DFT results

| Formula | Symmetry | System | Method | Remark | Result |
|---|---|---|---|---|---|
| surface reaction CH$_3$NH_ads → CH$_3$N_ads + H_ads on RhAl(110), Al/Rh termination | - | - | optB88-vdW//rev-vdW-DF2 | not checked against measurements | surface reaction energy ΔE, each adsorbate in its own cell -0.23 eV |
| monoclinic hafnia | P2$_1$/c | Al atom occupying a Hf lattice site complexed with the O vacancy (AlHf–VO), charge +2, spin 1/2, on the O site with 3 Hf at a mean 2.08 Å, about C1 symmetry, nucleus: O with 3 Hf at 2.02 to 2.21 Å, 2.56 Å from the atom with the most spin | HSE06 | - | ¹⁷O A-tensor eigenvalue of smallest magnitude -5.72 MHz; oxygen-17 hyperfine interaction tensor eigenvalue with the middle absolute value -6.09 MHz; principal component of A(¹⁷O) with the largest absolute value -34.1 MHz; A$_{iso}$^core(¹⁷O) 7.70 MHz |
| amorphous Si2N2O with 1.7 NH2, 3.4 OH and 3.4 NH per nm² | - | reaction Hf(NMe2)4 → HfC8H24N4(H)* (in which the surface's O-H bond parts, with what it took from the surface in brackets; Hf(NMe2)4 = tetrakis(dimethylamido)hafnium), 1.18 nm² cell, gas at 10 Pa | transition-state theory on optB88-vdW//r2SCAN+rVV10 | r2SCAN+rVV10 missed its lab check on sticking probabilities; crowded by its periodic images; from a constrained structure, not a true saddle; its edge-sharing tetrahedra may be unusually reactive; one patch of a glass that a learned potential made; the adsorbed molecule has a nearly broken bond; the product can fall back, so it assumes a further step that takes 1 s; the slab has a lower form; with estimated vibrations | log10(r$_{net}$ / s⁻¹) per site at 150 °C, competing reactions neglected -3.5; log10(r$_{net}$ / s⁻¹) per site at 250 °C, competing reactions neglected -6.9; log10(r$_{net}$ / s⁻¹) per site at 350 °C, competing reactions neglected -9.2; log10(r$_{net}$ / s⁻¹) per site at 450 °C, competing reactions neglected -10.9 |
| bare tungsten(110) | - | reaction Hf(OtBu)4 → C16H35HfO4* + H* (by C-H scission; Hf(OtBu)4 = tetrakis(tert-butoxo)hafnium) at a full inhibitor layer of pyridine (bound by pyridine → C5H4N* + ½ H2; 4.7 per nm²), 1.48 nm² periodic slab model | rev-vdW-DF2//r2SCAN+rVV10 | not checked against measurements; the inhibitors move aside, over an unknown barrier | energy of the transition state with respect to the separated reactants 2.41 eV; barrier height measured from the adsorbed state 3.19 eV; change in transition-state energy on inhibition, inhibited minus uninhibited, most favourable site on each surface 4.63 eV; adsorbed-product state energy with respect to the isolated reactants 1.97 eV |
| formation of Mo(NH$_2$)* and HI* from Mo(NH$_2$)I* and H* on the (001) facet of β-Mo$_2$N terminated by both molybdenum and nitrogen | - | - | r2SCAN+rVV10//rev-vdW-DF2 | the same calculation in rev-vdW-DF2 missed its lab check; the program warned about an electronic state; a much lower path may exist; no saddle, and the path may rise further | top of the proposed energy profile, referenced to the individually adsorbed reactants 3.39 eV |
| α-quartz SiO2 | P3221 | Al on Si's site, charge -1, atom: O with 1 Si at 1.58 Å and 1 Al at 1.73 Å, 1.7 Å from the defect | r2SCAN ΔSCF | such values missed their lab check; r2SCAN's shift here is over 100% off that measured for like bonds | O 1s core-level binding energy shift from the defect-free crystal -2.33 eV; O 1s initial-state CLS vs. defect-free bulk -2.22 eV; core-hole screening component of the oxygen 1s XPS chemical shift vs. the defect-free crystal -0.11 eV |
| tetragonal (P42/nmc) Hf0.5Zr0.5O2 with Y on 6.25% of the cation sites and compensating vacancies on 1.56% of the O sites | - | clamped to the polar phase's (111) plane at +3% biaxial strain, in its own lowest orientation, one quasi-random Hf15Zr15Y2O63 cell | r2SCAN+rVV10 | the tetragonal cell is distorted, and is tetragonal only on average | effective coordination number of Y 7.4; mean interatomic distance from Y to its bonded neighbors 2.325 angstrom; effective coordination number of Hf 6.3; mean interatomic distance from Hf to its bonded neighbors 2.126 angstrom; effective coordination number of Zr 6.4; mean interatomic distance from Zr to its bonded neighbors 2.148 angstrom |
| Ta(CH$_3$O)(NH$_3$) on N-terminated ε-TaN(10$\bar{1}$1) | - | - | rev-vdW-DF2 | - | closest Ta(ads)–N(surf) contact 2.03 angstrom; shortest Ta(adsorbate)–Ta(surface) bond length 2.87 angstrom; r(Ta–O) within the adsorbate 1.89 angstrom; r(C–O) within the adsorbate 1.41 angstrom; r(Ta–N) within the adsorbate 2.31 angstrom |
| cubic boron arsenide | F$\bar{4}$3m | N atom occupying an As lattice site (NAs), defect conc. 1E20/cm³, charge 0 | r2SCAN + T-matrix and Boltzmann transport | this method missed its lab check | κ$_L$ (300 K, defect mass perturbation only) 231 W/m·K; LTC at 300 K with the defect modelled solely by changes in interatomic force constants 281 W/m·K |
| amorphous indium gallium zinc oxide (In:Ga:Zn = 1:2:1 in atomic ratio) with interstitial oxygen | - | at a site where it rests at charge 0 as a peroxide ion, with O bonded to Zn at 2.04 Å, Zn at 2.04 Å, Zn at 2.05 Å, and O bonded to Ga at 2.01 Å, In at 2.20 Å | DD-PBE0 | a learned potential made the glass; not checked against measurements, and a related check on crystals missed; a single hole may be bound too weakly; one site in one model; includes a lasting rearrangement of the glass | E$_{CBM}$ - E(1−/2−) 2.05 eV; E(1−/2−) - E$_{VBM}$ 1.72 eV |
| gas-phase dissociative ionization e⁻ + PH2(NHtBu) → PH(NHtBu)⁺ + H + 2 e⁻ | - | - | r2SCAN-D4//ωB97X-D3(BJ) | not checked against measurements | thermochemical onset at 0 K 9.76 eV |
| reactant complex for gas-phase abstraction from BBr$_3$ by SiCl$_3$ to give BBr$_2$ and SiBrCl$_3$ | - | spin multiplicity 2 | ωB97X-D3(BJ) | - | ΔS with respect to the free reactants at 298 K and 1 bar -176.3 J/(mol K); B–Si distance for the extra bond between the two reactants 2.19 angstrom; Mayer bond order of the extra boron–silicon bond connecting the two reactant fragments 0.54; Hirshfeld partial charge summed over the first reactant's atoms -0.09 e; total spin population on the atoms of the first reactant 0.62 |
| amorphous Al$_2$O$_3$ with 7.2 OH/nm² | - | reaction Mo(CO)6 → Mo(CO)5* + CO at a full inhibitor layer of hexafluoroacetylacetone (enol) (bound by Hhfac + OH* → C5HO2F6* + H2O; 2.7 per nm²), 1.11 nm² surface unit cell, gas-phase pressure of 10 Pa | transition-state theory on HSE06-D3(BJ)//r2SCAN+rVV10 | not checked against measurements; from a constrained structure, not a true saddle; one patch of a glass that a learned potential made; the final products' energy is unknown; the slab has a lower form; with estimated vibrations | log10(r$_{net}$ / s⁻¹) per site at 150 °C, competing reactions neglected -89.4; log10(r$_{net}$ / s⁻¹) per site at 250 °C, competing reactions neglected -72.4; log10(r$_{net}$ / s⁻¹) per site at 350 °C, competing reactions neglected -60.8 |
| N on O's site in a stack of orthorhombic Hf0.5Zr0.5O2 between W(001) electrodes with 6.0 more O per nm² | - | 1.3 angstrom from the electrode's outer atomic plane at interface no. 2, bonding partners 1 Hf and 2 W, 7.5×10¹³ per square centimetre | PBEsol | one site in one model | Bader electrons gained by the electrode from the defect -0.19; Bader effective charge of the N atom (negative = electrons gained) -1.41 e |
| an isolated pair of neutral Ne and Ga atoms | - | lowest electronic state found, relative to the separate atoms | scalar-relativistic r2SCAN | not checked against measurements | energy relative to the separated atoms at R = 1 Å 48.61 eV; energy relative to the separated atoms at R = 1.1 Å 29.53 eV; energy relative to the separated atoms at R = 1.2 Å 18.25 eV; energy relative to the separated atoms at R = 1.3 Å 11.53 eV; energy relative to the separated atoms at R = 1.4 Å 7.454 eV; energy relative to the separated atoms at R = 1.5 Å 4.929 eV |
| hcp Co | P63/mmc | Cu on Co's site | RPBE | - | local magnetic moment on the solute atom 0.1 μB; defect-induced magnetic moment change ΔM -1.6 μB |
| gaseous RuI | - | name: ruthenium monoiodide | CCSD(T)//ωB97X-D3(BJ) | not checked against measurements; probably a little low, as the bonds to iodine come out too short | vertical electron affinity 1.55 eV |
| the gas-phase dissociation AlMeEt → AlMe + C2H5 | - | - | CCSD(T)//ωB97X-D3(BJ) | not checked against measurements | bond dissociation energy (BDE) at 0 K 1.59 eV |
| the Σ17 (410)[001] symmetric tilt grain boundary in CsCl-type RuAl | - | - | RPBE | not checked against measurements; a lower structure may exist | grain boundary formation energy 1.313 J m-2 |
| one Re atom on free-standing pristine monolayer 1T-TiS2 | - | at the transition state for passing through | r2SCAN+rVV10 | - | sheet deformation energy 4.81 eV |
| ZnInGaO4 | R3m | As on Ga's site, ordered model, neutral, 1e20 defects/cm³, averaged over directions | r2SCAN + T-matrix and Boltzmann transport | this method missed its lab check; the real, disordered material conducts heat much less well; rough, as an atom is too loosely held to be harmonic | κ$_{ph}$ at 300 K for a 20 nm phonon-boundary scattering length 4.64 W/m·K; κ$_{ph}$ at 300 K for a 100 nm phonon-boundary scattering length 7.18 W/m·K; κ$_{ph}$ at 300 K for a 1000 nm phonon-boundary scattering length 11.2 W/m·K |
| the reaction CH2CH* → CH2* + CH* on Ni/Si-terminated NiSi(010) (axes b < a < c) | - | - | rev-vdW-DF2 | the surface itself rearranges; the barrier may be too low, as DFT didn't follow the whole path | C–C distance at the transition state (breaking bond) 2.09 angstrom; abs(ν$_{imag}$) at the TS, rigid slab 216 cm^-1; q$_{ads}$(TS), net Bader charge -1.66 e; E$_{ZPE}$(TS) − E$_{ZPE}$(IS) -0.06 eV |
| reaction AlH2(Me-amd)* → AlH(Me-amd)* + H* on Al-terminated θ-CuAl2(001) | - | Me-amd: N,N'-dimethylacetamidinate | rev-vdW-DF2 | this method missed its lab check | forward barrier E$_a$,fwd, referenced to the adsorbed reactant 0.67 eV; saddle-point energy with respect to the gaseous reactant -1.50 eV |
| hexagonal gallium nitride | - | native Ga interstitial (Ga$_{i}$), lowest formation energy configuration for each q | HSE06 | a charge isn't stable at this strain; not checked against measurements | ε(+2/+1) − E$_{VBM}$ at -2% biaxial (001) strain 1.709 eV |